Task: estimate the r2SCAN+rVV10 result for Cu_4 on hydroxylated α-Al₂O₃(0001) (15.3 bridging OH nm⁻²) (minimum-energy configuration found, non-reacted with the surface) (remark: this method missed its lab check).
Answer: energy gain per atom on clustering of isolated adatoms (positive if clustering is favorable) 1.15 eV, E_detach (one atom to an isolated adatom) 1.91 eV, energy per metal atom referenced to the bulk phase of the metal 1.88 eV, Eb/n relative to isolated gas-phase atoms (positive = bound) 2.25 eV and reaction energy for dissociation into adsorbed fragments of 2 and 2 atoms 1.23 eV

Q: What does RPBE give for a 4-atom Ni cluster on the bare TiN(100) surface (minimum-energy configuration found, non-reacted with the surface) (remark: the same calculation in r2SCAN+rVV10 missed its lab check)?
A: The energy gain per atom on clustering of isolated adatoms (positive if clustering is favorable) is 0.83 eV, the E_detach (one atom to an isolated adatom) is 1.39 eV, the energy per metal atom referenced to the bulk phase of the metal is 1.11 eV, the Eb/n relative to isolated gas-phase atoms (positive = bound) is 3.02 eV and the reaction energy for dissociation into adsorbed fragments of 2 and 2 atoms is 1.24 eV.